Computed values

formula; symmetry; method; remark; maximum zone-center phonon frequency (no LO-TO splitting) [cm⁻¹]
orthorhombic BaSb2SnZn; Cmc21, orthorhombic; DFT (r2SCAN); without LO-TO splitting; 152